Simulation summary

formula	space group	case	functional	remark	height of the crossing point above the initial-state minimum in the configuration coordinate diagram, hole capture at q = +6 [eV]	Marcus barrier for hole capture in charge state +6 [eV]
monoclinic ZrO2	P21/c	As on O's site, on the O site with 3 Zr neighbours at a mean 2.09 Å, net spin 0 μB at charge +7 and 1 μB at charge +6	DD-r2SCAN	it has rearranged away from the named sites; one charge is never the lowest (negative U); an unsure charge correction; the carrier changes its orbital on the way; one vibration describes it poorly; the host also self-traps holes; such barriers missed their lab check, and real ones can be far lower	0.05	0.03